Computed values

Compound	Case	Functional	Remark	Shortest Al–O bond length [Å]	Longest Al–O bond length [Å]	d(Al–Cl_ads) [Å]
hydroxylated α-Al2O3(0001), with 5.1 terminal OH and 5.1 bridging OH per nm²	surface Al atom (bonded to 3 O, and to Cl of the adsorbate; 1.7 Å below the adsorbate-free surface's top heavy atom) beside reacted SiMe3Cl (split into C3H9Si (on O) and Cl (on Al)), coverage 0.73 per nm²	r2SCAN+rVV10	other products may be lower	1.73	1.82	2.13